Calculated properties

formula & symmetry & system & method & remark & result \\
\hline
YScAsTe & #160 & - & PBEsol & - & θ$_{D}$^el 332.9 K \\
Ti2Ag & I4/mmm & - & BEEF-vdW & - & density of states N(E) averaged over approximately E$_{F}$ ± 0.2 eV 0.774 states/eV per atom; average v$_{F}$ 3.125 10⁵ m/s \\
Pb$_{6}$S$_{4}$SeTe & #8 & neutral missing S atom (site 2 of 4), 36-atom cell, from the pure elements & PET-OMat-S (machine-learned potential) & doubtful: it includes the strain energy of another functional's geometry & defect formation energy 1.92 eV \\
Cs2Tl3Cl5 & C2/m & - & r2SCAN & - & volume per atom 37.2 Å³ per atom \\
Mg3In2Ga & - & (010) film, about 14 Å thick ({110} on the underlying tetragonal axes), with Al for the outermost Ga & r2SCAN & - & work function Φ 3.90 eV \\
AgCuInGaSe$_{2}$Te$_{2}$ & #5 & - & PET-MAD-S 1.6 (machine-learned potential) & - & volume per atom 27.6 Å³ per atom \\
yttrium disilicide & - & (10$\bar{1}$1)-oriented film, about 8 Å thick & r2SCAN & doubtful & density of states N(E) averaged over approximately E$_{F}$ ± 0.2 eV 0.305 states/eV per atom \\
ZnBi$_{2}$F$_{12}$ & - & 2D sheet & r2SCAN+D3(BJ) & - & electron affinity (EA) 7.82 eV \\
Ca$_{2}$Zn$_{2}$SiGe(11$\bar{2}$0) surface & #187 & 4.2 Å film & HSEsol & doubtful: it includes the strain energy of another functional's geometry & E$_{surf}$ 1.10 J/m² \\
Ga3Al4N3As4 & Imm2 & - & r2SCAN-L & - & density of states N(E) averaged over approximately E$_{F}$ ± 0.4 eV 0.113 states/eV per atom \\
Sr$_{3}$AlO & #221 & - & r2SCAN & - & unit cell dimension a 5.176 angstrom \\
LiBaSb & #194 & Na on the Li site, 1 in 8 & r2SCAN & - & ΔE$_{sub}$ 0.48 eV \\
Ni2Zn2Ge & P-3m1 & - & PBEsol & - & volume per atom 13.3 Å³ per atom \\
Ca$_{2}$MnI$_{6}$ & #162 & 2D sheet, 1 layer & HSE06 & - & calculated band-gap energy 4.27 eV \\
Mg$_{5}$Rh$_{2}$Pt & #55 & neutral Rh-on-Pt antisite defect, 32-atom cell & LDA & - & density of states N(E) averaged over approximately E$_{F}$ ± 0.4 eV 0.387 states/eV per atom \\
HfZrVN$_{3}$(010) surface & #44 & 6.7 Å film & r2SCAN & - & average nearest-neighbor distance 2.171 angstrom; film thickness measured between the outermost atomic centers 4.558 angstrom; shortest interatomic distance d$_{min}$ 2.105 angstrom \\